Computed values

At the r2SCAN+rVV10 level, Ca4Co2NiPtN4 in Fmmm, no. 69 (remark: doubtful: it includes the strain energy of another functional's geometry) shows an energy of formation of -0.76 eV/atom.